Calculated properties

Cd2GeSiAs4 (#82), donors: 10, acceptors: 10, bias: 0.3 by Kwant, on bands from HSE06 with spin-orbit coupling => reverse tunneling current at VR = 0.3 V 6.5 log₁₀ of A/cm², zero-bias tunneling resistance -6.7 log₁₀ of Ω cm², forward peak current density of the tunnel junction 5.6 log₁₀ of A/cm²